compound, symmetry, system, method, remark, result
antipolar Pbca-HfO2 with 6.25% of the host cations replaced by tellurium, -, "stress-free, one quasi-random Hf30Te2O64 cell", HSE06 on r²SCAN+rVV10 geometries, not checked against measurements, highest filled level relative to the polar Pca21 phase's (aligned at the anions) 0.04 eV; lowest empty level relative to the polar Pca21 phase's (aligned at the anions) -0.19 eV
bare Ru(0001), -, "reaction RuO4 → RuO3* + O* at a full inhibitor layer of hexanethiol (bound by HexSH → C6H13S* + ½ H2; 5.7 per nm²), less one molecule per cell,, 1.57 nm² cell, gas at 10 Pa", transition-state theory on r²SCAN+rVV10, not checked against measurements; an unconfirmed saddle; with estimated vibrations, log10 of the prefactor of the reaction from the adsorbed state in s⁻¹ (250 °C) 13.2; log10 of the rate constant of the reaction from the adsorbed state in s⁻¹ (250 °C) 12.5
amorphous WO3 with 4.1 OH per nm² (a model of tungsten's native oxide), -, "reaction O-H* + RuO4 → O-RuO3(OH)*, 1.46 nm² cell, gas at 10 Pa", transition-state theory on optB88-vdW//r²SCAN+rVV10, r2SCAN+rVV10 missed its lab check on sticking probabilities; a lower path may exist; one patch of a glass that a learned potential made; with estimated vibrations, log10 of the rate constant of the reaction from the adsorbed state in s⁻¹ (250 °C) 0.3
a-In–Ga–Zn–O with cation ratio In:Ga:Zn = 3:1:1, -, "O atom (neighbours Zn at 1.94 Å (which has 4 O), In at 2.01 Å (5 O), In at 2.10 Å (6 O), Zn at 2.19 Å (4 O); 2.2 Å from the defect) at an O vacancy (charge +2; the missing O was bonded to 2 In, 1 Ga and 1 Zn; nearest metals Zn at 2.1 Å, In at 2.4 Å, Ga at 2.5 Å, In at 2.7 Å and Zn at 3.3 Å)", HSE06 ΔSCF on r²SCAN geometries, "not checked against measurements; a learned potential made the glass; includes a lasting rearrangement of the glass; without the cell's charged background, about 0.2 eV higher per unit of positive charge", core-level O 1s binding-energy shift (relative to its element's mean in the defect-free film) 0.33 eV
wurtzite GaN with Sc on 33.3% of the cation sites, -, "(0001) film at +3% biaxial strain, one quasi-random Ga32Sc16N48 cell, uniform polarization reversal through the layered hexagonal structure", LDA, -, spontaneous polarization (half the charge switched along c) 99.9 μC/cm²
a-InGaZnO4, -, "O atom (of a hydroxyl; neighbours Zn at 2.00 Å (which has 4 O), In at 2.17 Å (5 O); H at 0.970 Å; 0.97 Å from the defect) at interstitial H (charge +1; as a hydroxyl; nearest metals Zn at 2.4 Å, Ga at 2.5 Å, In at 2.8 Å, In at 2.9 Å and Zn at 2.9 Å)", r²SCAN with half a core hole, such values missed their lab check; a learned potential made the glass; includes a lasting rearrangement of the glass, shift of the onset of the O K-edge absorption (relative to the same atom without the defect) 1.24 eV; shift of the centroid of the O K-edge absorption (relative to the same atom without the defect) 0.74 eV
a-SiO2 (4.1 OH/nm²), -, "reaction [C4H12NSi]* + Ru(cymene)(chd) → [C4H12NSi]Ru(cymene)* + chd (Ru(cymene)(chd) = (1,3-cyclohexadiene)(p-cymene)ruthenium) at a full inhibitor layer of bis(dimethylamino)dimethylsilane (bound by SiMe2(NMe2)2 + H* → SiC4H12N* + C2H7N; 2.1 per nm²), 1.45 nm² cell, gas at 10 Pa", transition-state theory on HSE06-D3(BJ)//r²SCAN+rVV10, not checked against measurements; no saddle was found; one patch of a glass that a learned potential made; the products lie above the transition state; the slab has a lower form; with estimated vibrations, log10 of the reaction probability per collision (250 °C) -28.4
4H-SiC, P63mc, "B on C's site, in its lowest form at each charge", DD-r²SCAN, not checked against measurements, "relaxation volume (charge +1, Fermi level at the valence band top) 4.7 Å³; relaxation volume (charge +1, Fermi level at the conduction band bottom) 5.2 Å³; slope of the formation energy with tensile biaxial strain in the (001) plane (charge +1, Fermi level at the valence band top) -83 meV/%; slope of the formation energy with tensile strain under uniaxial stress along [100] (charge +1, Fermi level at the valence band top) -33 meV/%"
isolated slab with 6 metal-atom layers built from bulk ferroelectric Pca21 ZrO2 in the (010) orientation, -, "polar axis c, with 2 HF taken up on each face per 27 Å² cell", r²SCAN+rVV10, not checked against measurements; sensitive to the arrangement of H, "magnitude of the difference between its faces' vacuum levels 0.15 eV; change in ionisation energy from the bare film (from the bulk band edge, mean of both faces) -0.44 eV"
the gas-phase dissociative electron attachment e⁻ + MoCl5(SMe) → MoCl4(SMe) + Cl⁻, -, -, B2GP-PLYP-D3(BJ)//ωB97X-D3(BJ), not checked against measurements, thermochemical threshold energy at 0 K -2.46 eV
gas-phase reaction AlMe3(CO) → AlMe3 + CO, -, -, a collision-limit estimate on ωB97M(2)//PBE0-D3(BJ), not checked against measurements; at the collision or kT/h limit, log10 of an upper bound on the high-pressure rate constant in s⁻¹ (200 °C) 13.0
Langmuir–Hinshelwood step HCOOH* + Cl* → HCOO* + HCl* on the (111) surface of Rh precovered with 6.0 Cl per nm², -, 1.01 nm² cell, RPBE//rev-vdW-DF2, not checked against measurements, reaction energy (each species adsorbed separately) 0.51 eV
initially clean InP(110) after adsorption of 2.7 H atoms per nm², -, "reaction H(g) → H(surface), 1.47 nm² cell", RPBE//r²SCAN+rVV10, r2SCAN+rVV10 missed its lab check on metals, mean reaction energy (from zero up to this coverage) -2.32 eV
wurtzite GaN doped with 33.3% La on the cation sites, -, "(0001) film at -3% biaxial strain, one quasi-random Ga32La16N48 cell", r²SCAN+rVV10, -, effective coordination number of Ga 3.8; mean bond length of Ga 1.957 Å; effective coordination number of La 4.1; mean bond length of La 2.382 Å; effective coordination number of N 3.1; mean bond length of N 1.995 Å
hydroxylated monoclinic HfO2(001) surface (7.6 bridging OH/nm²), -, "Cl atom (in Cl3Hf; bonded to Hf; one of 2 alike) of the adsorbed product of the step O-H* + HfCl4 → O-HfCl3* + HCl, coverage 0.95 per nm²", r²SCAN ΔSCF on r²SCAN+rVV10 geometries, not checked against measurements; the product may have lower forms, core-level Cl 2p3/2 binding-energy shift (relative to Cl bonded to Hf in gaseous HfCl4) -2.78 eV; initial-state part of the Cl 2p3/2 shift (relative to Cl bonded to Hf in gaseous HfCl4) -1.77 eV; final-state (screening) part of the Cl 2p3/2 shift (relative to Cl bonded to Hf in gaseous HfCl4) -1.01 eV
sinoite (Si2N2O), -, "Si vacancy, net spin 1 μB at charge -3 and 0 μB at charge -4", HSE06, an unsure charge correction; such energies were too low in their lab check, vertical emission energy if radiative (electron capture at charge -3) 1.17 eV; vertical photoionization energy (electron release from charge -4) 3.01 eV; vertical emission energy if radiative (hole capture at charge -4) 3.58 eV; vertical photoionization energy (hole release from charge -3) 5.43 eV
neutral Sr atom interacting with a second neutral Sr atom in vacuum, -, "lowest electronic state found, relative to the separate atoms", scalar-relativistic LDA, not checked against measurements, interaction energy (0.3 Å apart) 9100.3 eV; interaction energy (0.35 Å apart) 6078.6 eV; interaction energy (0.4 Å apart) 4236.7 eV; interaction energy (0.45 Å apart) 3090.0 eV; interaction energy (0.5 Å apart) 2255.3 eV; interaction energy (0.6 Å apart) 1215.5 eV
Pt-doped Cu(111)/bcc Ta(110) coincidence interface, -, "most stable site, one solute atom per 0.78 nm², matched at 14:10 surface cells, rotated by 10.2°, Ta strained by 3.1% and -2.7%", r²SCAN, "an idealized interface, with no sites tried inside the Ta", shortest Pt-Cu distance from the solute 2.55 Å; shortest Pt-Ta distance from the solute 2.61 Å; Bader charge of the Pt solute -1.10 e; Voronoi volume of the Pt solute 13.8 Å³
ZnO, -, "pair made of Zn-site Li and Zn-site Al, charge 0", r²SCAN, "such values missed their lab check, which had only other elements", "initial-state Zn 2p binding-energy shift from the perfect crystal (mean over 2 atoms 2.7 Å from the defect's centre) 0.06 eV; initial-state Zn 2p binding-energy shift from the perfect crystal (one atom 2.8 Å from the defect's centre) 0.04 eV; initial-state Zn 2p binding-energy shift from the perfect crystal (one atom 4.0 Å from the defect's centre, the lower in value of 2 sorts there) -0.19 eV; initial-state Zn 2p binding-energy shift from the perfect crystal (one atom 4.0 Å from the defect's centre, the higher in value of 2 sorts there) 0.22 eV; initial-state Zn 2p binding-energy shift from the perfect crystal (one atom 4.3 Å from the defect's centre) 0.24 eV; initial-state Zn 2p binding-energy shift from the perfect crystal (mean over 2 atoms 4.6 Å from the defect's centre) -0.20 eV"
NH2-covered Hf/N-terminated HfN(100), -, 1.03 nm² cell, rev-vdW-DF2, the program warned about an electronic state, work function (1.0 per nm²) 2.83 eV; mean Bader charge per adsorbate (1.0 per nm²) -0.66 e; work function (7.8 per nm²) 2.63 eV; mean Bader charge per adsorbate (7.8 per nm²) -0.62 e; work function (9.7 per nm²) 2.65 eV; mean Bader charge per adsorbate (9.7 per nm²) -0.60 e
a-In–Ga–Zn–O with cation ratio In:Ga:Zn = 5:1:3, -, "In atom (bonded to 5 O at 2.03 to 2.22 Å), defect-free, quenched sample 2", r²SCAN with semicore states, "such values missed their lab check, which had only other elements; a learned potential made the glass", quadrupole coupling C_Q of ¹¹⁵In -228 MHz
β-Si3N4, P63/m, "interstitial H next to interstitial O, net spin 1 μB at charge 0 and 0 μB at charge -1, in a metastable form at charge 0", DD-r²SCAN, one charge is never the lowest (negative U), mass-weighted displacement ΔQ between the charge states (0/-1) 2.95 amu^½ Å; largest displacement of an atom between the charge states (0/-1) 0.44 Å
Co(CH2CHCH) on Co(0001), -, -, rev-vdW-DF2, -, net Bader charge on the adsorbate -0.55 e; work function change on adsorption (one adsorbate per 0.85 nm²) -0.97 eV; highest harmonic wavenumber of the adsorbate 3025 cm-1
amorphous In-Ga-Zn oxide (In:Ga:Zn = 1:2:1), -, "Ga atom (bonded to 4 O; 3.68 Å from the defect) at an O vacancy holding one H (charge +1; as H on metal; the missing O was bonded to 3 In and 1 Ga; nearest metals In at 1.9 Å, In at 2.5 Å, In at 2.6 Å, Ga at 2.7 Å and Zn at 3.0 Å)", HSE06 on r²SCAN geometries, such values missed their lab check; a learned potential made the glass; includes a lasting rearrangement of the glass, quadrupole coupling C_Q of ⁷¹Ga 18.3 MHz